Computed values

r²SCAN+rVV10 predicts that monoclinic (P21/c) Hf0.5Zr0.5O2 with In on 12.5% of the cation sites and Nb on 12.5% of the cation sites (stress-free, one quasi-random Hf12Zr12In4Nb4O64 cell) has a β of 98.9 deg and a cell volume per cation of 34.48 Å³.

DFT-r2SCAN gives an O atom (bonded to 2 Ga and 1 Zn; 2.79 Å from the defect) at interstitial H (charge +1; as a hydroxyl; nearest metals Ga at 2.4 Å, In at 2.6 Å, Zn at 2.6 Å, Ga at 2.8 Å and In at 3.1 Å) in amorphous In-Ga-Zn oxide (In:Ga:Zn = 3:2:1) (remark: such values missed their lab check; a learned potential made the glass) a C_Q(¹⁷O) of 4.25 MHz and an asymmetry parameter η of the electric field gradient tensor of 0.26.

ωB97M-V//ωB97X-D3(BJ) predicts that gaseous NbO⁺ (triplet, cation of: niobium monoxide) (remark: the singlet is spin-contaminated, so the true gap is probably about twice this) has a singlet–triplet electronic energy gap (ES − ET) of 0.35 eV.

transition-state theory on rev-vdW-DF2//r²SCAN+rVV10 gives HfCl4 adsorbed on a full inhibitor layer of trimethoxy(phenyl)silane (bound by SiPh(OMe)3 + H* → SiC8H11O2* + CH4O; 2.5 per nm²) on amorphous HfO2 with 6.7 OH per 100 Å² of surface (1.19 nm² supercell, gas pressure 10 Pa) (remark: not checked against measurements; one patch of a glass that a learned potential made; with estimated vibrations) a log10(θ) at adsorption-desorption equilibrium for the intact molecule, 250 °C, reactions ignored of -7.9.

ωB97M-V//ωB97X-D3(BJ) predicts that the RuI(CO)4⁻ + I dissociation channel of electron attachment to an isolated RuI2(CO)4 molecule (remark: not checked against measurements) has a reaction threshold energy from thermochemistry at 0 K of -0.52 eV.

harmonic transition-state theory on rev-vdW-DF2 predicts that the dissociation of adsorbed Ru(acac)3 into adsorbed Ru(CH3C(O)CHC(CH2)O)(acac)2 and adsorbed H on Ru(10-11) (acac: acetylacetonate) (remark: this method missed its lab check on barriers; close to its periodic image, so may depend on the cell's size; the barrier may be far too high, as the path may not begin at the reactant's lowest pose) has a log10(kf/s⁻¹) at 200 °C of 8.6, a log10(kf/s⁻¹) at 300 °C of 9.4, a log10(kf/s⁻¹) at 400 °C of 10.0 and a lg(k_rev/s⁻¹) at 300 °C, site-normalised, unit coverages of 3.2.

DFT-r2SCAN gives Ni-doped Σ9 (114)[1-10] symmetric tilt grain boundary in bcc Mo (1 solute atom per 0.84 nm²) (remark: only its sign was checked against measurements) a change in ideal work of separation per segregant atom, Rice-Wang thermodynamic model, segregant remaining at its as-fractured site (negative if embrittling) of 0.01 eV and a work of separation with solute minus that without, per area (solute not moved to another surface site after cleavage) of 0.00 J m⁻².

DFT-r2SCAN gives an extra Cl atom in amorphous Ru50Ta50 (in one cell, at the most stable site, with nearby atoms Ru 2.37, Ru 2.48, Ta 2.48, Ru 2.51, Ta 2.62, Ta 2.70 Å away, without zero-point energy) (remark: not checked against measurements; a site's energy may be too low, if the glass itself settled; a learned potential made the glass) a dissolution energy per atom from gaseous Cl2 at the most stable site of 0.65 eV.

r²SCAN + Boltzmann transport with a constant mean free path gives hexagonal LaPdP (P6_3/mmc) (r2SCAN-optimized geometry) (remark: not checked against measurements) a transverse orbital magnetoresistance Δρ/ρ at Bλ = 100 T nm (averaged over three axes) of 0.96 %, a transverse orbital magnetoresistance Δρ/ρ at Bλ = 1000 T nm (averaged over three axes) of 74 %, an orbital LMR at B × MFP = 100 T nm (mean of three axes) of 0.027 % and an orbital LMR at B × MFP = 1000 T nm (mean of three axes) of 0.89 %.

LAK on r²SCAN geometries predicts that Bi-doped Si3Ge (P-4m2, 6.25% of Ge sites substituted, 7.5×10²⁰ cm⁻³) (ordered alloy supercell, periodic charge-neutral doping, pristine r2SCAN lattice constants, SOC not included) (remark: not checked against measurements; the sampled k-points may miss some valleys) has an EF relative to the CB edge of 0.495 eV.

DFT-r2SCAN gives an O atom (bonded to 2 In and 1 Ga; 3.60 Å from the defect) at an O vacancy (charge 0; the missing O was bonded to 4 In; nearest metals In at 1.9 Å, In at 2.1 Å, In at 2.3 Å, In at 3.0 Å and Ga at 3.2 Å) in a-InGaO (In:Ga = 3:1) (remark: such values missed their lab check; a learned potential made the glass; it may ionize in a larger cell) a C_Q(¹⁷O) of 4.36 MHz and an asymmetry parameter η of the electric field gradient tensor of 0.84.

ωB97M-V//ωB97X-D3(BJ) gives gaseous WOCl3⁺ (cation of: trichlorooxotungsten) a lowest-energy spin multiplicity of 1.

binary-encounter-Bethe (BEB) theory on Hartree-Fock orbitals with an ωB97M-V threshold predicts that gaseous RhI(CO)2 (name: dicarbonyliodorhodium) (remark: not checked against measurements; Hartree-Fock's electronic state may differ from DFT's) has an electron collisional ionisation rate coefficient in a Maxwellian plasma with kT_e = 2 eV of 7.5e-16 m³/s, an electron collisional ionisation rate coefficient in a Maxwellian plasma with kT_e = 3 eV of 4.9e-15 m³/s, an electron collisional ionisation rate coefficient in a Maxwellian plasma with kT_e = 5 eV of 2.6e-14 m³/s and an electron collisional ionisation rate coefficient in a Maxwellian plasma with kT_e = 10 eV of 1.1e-13 m³/s.

DFT-r2SCAN gives a Ga atom (neighbours O at 1.76, 1.84, 1.86 and 1.89 Å; nearest metal Ga at 2.81 Å) in a-InGaZnO4 at a low density of 4.75 g/cm³ (defect-free quenched configuration #5) (remark: not checked against measurements; a learned potential made the glass) an initial-state Ga 1s core-level shift (CLS) from the mean Ga binding energy in the defect-free film of -0.24 eV.

r²SCAN + transition-state theory with r²SCAN vibrations gives Al3Sc (Pm-3m) (stoichiometric crystal) (remark: this method missed its lab check on diffusion in compounds; a lower path may exist) an activation energy for net-transport (non-tracer) diffusion of whole formula units at 300 °C of 4.14 eV, a lg(D/(cm²/s)) for net, non-tracer transport of entire formula units, T = 100 °C of -54.6, a lg(D/(cm²/s)) for net, non-tracer transport of entire formula units, T = 300 °C of -35.1, a lg(D/(cm²/s)) for net, non-tracer transport of entire formula units, T = 400 °C of -29.6, an Arrhenius prefactor of the formula-unit diffusivity for net mass transport, non-tracer of 20 cm²/s and an activation volume for net-transport (non-tracer) diffusion of whole formula units of 1.42 atomic volumes.

ωB97X-D3(BJ) predicts that gaseous CuCl(vtms)⁺ (doublet, rearranged, cation of: chloro(vinyltrimethylsilane)copper) has a copper–chlorine distance of 2.069 Å and a minimum Cu-C distance of 2.118 Å.